PBEsol+D3(BJ) run on infinite-layer CaCuO₂, [100] axis strained by +2%, remaining dimensions unchanged finished: electronic density of states near the Fermi level (within about 0.2 eV) = 0.182 states/eV per atom, avg. Fermi velocity vF = 6.538 10⁵ m/s
DFT-HSE06 run on In₂Al₂N₃As [Cm] finished: electronic density of states near the Fermi level (within about 0.4 eV) = 0.098 states/eV per atom
DFT-PBEsol run on MgB₂SeS₃ [Cm], (100) biaxial strain, ε = +1.5% finished: energy relative to the unstrained structure = 2.709 meV atom⁻¹, average in-plane normal stress (+ tensile, − compressive) = 1.631 GPa
TM run on InGaS₂ [Pmn2₁] finished: calculated lowest direct bandgap = 2.136 eV
DFT-PBEsol run on SnCd₄Se₂Te₃ [Cm], constrained to the SnGe₄Se₂Te₃ lattice finished: minimum optical phonon frequency ω_min at the Γ point (imaginary modes negative) = 36.45 cm^-1
PBEsol+DMFT run on Pd₂In [Fd3̄m] finished: calculated energy gap = 0.00 eV
SevenNet-l3i5 (machine-learned potential) run on Ta3W2Ru [P4/mmm] finished: compression modulus = 236 GPa
DFT-PBEsol run on Nb2Ru3In [P4/mmm] finished: formation energy per atom = -0.23 eV/atom